Simulation summary

DFT (r2SCAN) gives a single silicon impurity atom in Ru₂Y₅ (#15) (remark: it replaces Ru) a heat of solution ΔH_sol at the solubility limit of 0.49 eV and a volume difference relative to the pure host of 5.7 Å³ per solute atom.
DFT (r2SCAN) gives a single antimony impurity atom in MnP-type PdSi (remark: it replaces Si) a heat of solution ΔH_sol at the solubility limit of 1.06 eV and a volume difference relative to the pure host of 10.2 Å³ per solute atom.
DFT (r2SCAN) gives the (0001) surface plane of Cr₂SrK₂O₈ (#166) (K-terminated, with 3 O beneath, from the bulk band edges) an electron affinity (EA) of 2.16 eV.
DFT (r2SCAN) predicts that a neutral N vacancy in Zn3MoN4 (Pmn21) (site 2a at 0 0.83 0.15, N-rich) has a ΔEf of 2.82 eV.
r2SCAN+rVV10 gives Ta2CSeS (P3m1) a layer strain upon isolation from the bulk of 0.0 %, a bulk layer spacing d of 8.83 Å and a shortest distance between atoms in adjacent layers of 3.65 Å.
PBE0 predicts that a pair made of substitutional sulfur on the oxygen site and substitutional carbon on the oxygen site in beta-Ga₂O₃ (#12) has a trap level Et − Ev (+2/0) of 2.30 eV.
r2SCAN with HSE06 band edges gives ZrRhNaO₄ (#74) a p-type pinning energy E_pin(p) − E_VBM of 0.70 eV and an EC − EF at the n-type dopability limit of 1.71 eV.
hybrid DFT (HSE06) gives an indium-on-tellurium antisite defect in InScTe₃ (#36) (crystallographic site 4a located at 0, 0.06, 0.75) (remark: further charges may be stable) a trap level Et − Ev (+3/+1) of 0.14 eV, a trap depth Ec − Et (+3/+1) of 1.02 eV, a trap level Et − Ev (+1/-1) of 0.82 eV and a trap depth Ec − Et (+1/-1) of 0.34 eV.
DFT (r2SCAN) predicts that the (001) surface plane of FeTaGe (#62) (Fe-terminated, with Ge beneath) has a direction-averaged surface stress (tensile positive) of 2.7 N/m.
DFT (r2SCAN) predicts that the (100) surface of Zr6O11 (Pmm2) (ending in Zr3O5 over Zr3O6, from the bulk band edges) has an E_vac − E_VBM of 3.25 eV.
r2SCAN with HSE06 band edges predicts that substitutional zirconium on the erbium site in MoErO₄F (#14) (remark: further charges may be stable) has a luminescence band width at room temperature for capture of a hole by the defect with charge 0 of 0.76 eV.
DFT (r2SCAN) gives the (10-11) surface plane of InSc₄N₃ (#194) (In-terminated, with Sc, Sc, N, ScN, In, N, Sc, Sc, Sc (out of ScN), Sc, N, N, N and ScN beneath) a work function of 3.13 eV.
PBE0 predicts that a pair made of an indium monovacancy and substitutional tin on the gallium site in ZnGaInO₄ (#10) (ordered alloy) (remark: the host may rearrange around Sn_Ga–v_In(+1); Sn_Ga–v_In(-1) can rearrange into a lower defect; Sn_Ga–v_In can rearrange into a lower defect) has a trap level Et − Ev (+1/-1) of 1.52 eV.
r2SCAN+rVV10 with HSE06 band edges gives substitutional titanium on the niobium site in NbAg₃Se₂S₂ (#35) a trap level Et − Ev (0/-1) of 0.29 eV and a trap depth Ec − Et (0/-1) of 1.99 eV.
DFT (r2SCAN) predicts that the (101) surface plane of Fe₂Cu₂Sr₃O₅S₂ (#139) (S-terminated, with Cu beneath, from the bulk band edges) has an electron affinity (EA) of 2.57 eV.
hybrid DFT (HSE06) predicts that substitutional aluminum on the silicon site in beta-Si₃N₄ has a trap level Et − Ev (0/-1) of 0.59 eV and a trap depth Ec − Et (0/-1) of 5.18 eV.